Within HSE06 at r2SCAN's lattice, the O_{i}–B_{Si} complex in diamond cubic silicon (defect charge -1, near-Cs geometry, strictly C1) is found to have an average O–Si bond length (2 bonds of the defect O, 64-site supercell, single k-point) of 1.608 Å and an average B–Si bond length (4 bonds of the defect B, 64-site supercell, single k-point) of 2.067 Å.